[SevenNet-0 (machine-learned potential)] cubic InNi₂ in Fd3̄m: lowest zone-center optical phonon frequency (negative if imaginary) = 69.06 cm⁻¹
[DFT (PBEsol)] Al3GaC2O2 in Fmm2: cell volume per atom = 11 Å³ per atom
[PET-OMat-S (machine-learned potential)] rhombohedral BaSiSrZn in R3m: formation enthalpy = -0.3 eV/atom
[HLE16] monoclinic KSe₄TeTl in Cm: direction-averaged optical dielectric constant = 7.461, directionally averaged long-wavelength refractive index = 2.732
[r2SCAN meta-GGA] tetragonal As₃CuZr₂ in P4̄m2: cell volume per atom = 18 Å³ per atom
[r2SCAN meta-GGA] rhombohedral GaIn₃P₂Sb₂ in R3m, (0001) in-plane biaxial strain of +1.2%: length of lattice vector a = 4.378 angstrom, c lattice constant = 42.28 angstrom, mass per unit volume = 5.108 g/cm^3, mean distance to the closest neighbouring atom = 2.588 angstrom, min. In–1NN distance = 2.568 angstrom, distance from indium to the furthest atom in its first coordination sphere = 2.828 angstrom
[r2SCAN meta-GGA] TiMo2Si2C5 in R3m: lowest zone-center optical phonon frequency (negative if imaginary) = 59.96 cm⁻¹
[r2SCAN+rVV10] rhombohedral CdHg₄S₂Se₃ in R3m: formation enthalpy = -0.3 eV/atom
[DFT (PBEsol)] orthorhombic H₂IK in Pmmn: harmonic mean of the directional hole effective masses = 1.296 m₀
[DFT (PBEsol)] rhombohedral Cr₂Mo₆Ti₃Zr in R3m: mean density of states in a window of roughly ±0.4 eV centred on EF = 0.701 states/eV per atom, GH = 66.33 GPa, modulus of elasticity (Hill average) = 179.7 GPa, elastic stiffness coefficient c11 = 311.2 GPa, elastic stiffness coefficient c12 = 165.7 GPa, elastic stiffness coefficient c13 = 154.7 GPa
[DD-RSH-CAM] rhombohedral AsSYZn in R3̄m, lattice fixed to that of YZnPS: theoretical electronic band gap = 1.6 eV
[DFT (PBEsol)] tetragonal Mo₅Ta in P4/mmm: cell volume per atom = 16 Å³ per atom
[HSE06 hybrid DFT] monoclinic Ca₂OS₅ in C2: harmonic mean of the directional hole effective masses = 0.787 m₀
[r2SCAN meta-GGA] rhombohedral CdMgO₂ in R3m, (0001) in-plane biaxial strain of +3.6%: lowest zone-center optical phonon frequency (negative if imaginary) = 101.3 cm⁻¹, directionally averaged lattice thermal conductivity κL at 300 K = 19.95 W/(m·K), κ_lat ⊥ c at 300 K = 22.65 W/(m·K), directionally averaged lattice thermal conductivity at 300 K without isotope scattering = 21.21 W/(m·K)
[DFT (PBEsol)] MgPt2In in I4/mmm (remark: without LO-TO splitting): top zone-centre optical mode = 288 cm⁻¹
[DFT-LDA] Ag5Sn in R32: bulk elastic modulus = 122 GPa